Computed values

pristine (100) surface of TiN, inhibitor layer of benzotriazole (bound by benzotriazole → C6H4N3* + ½ H2), 1.78 nm² supercell, coverage of 0.6 molecules/nm²; r²SCAN+rVV10 (remark: its electronic state is in doubt); ⟨d(N–Ti)⟩ for bonds to the surface 2.21 Å; mean Bader charge of the largest adsorbed fragment of a molecule -0.80 e; inhibitor-induced change in the dipole moment of the cell, relative to the uninhibited surface, positive if its positive end points away from the surface -0.46 e Å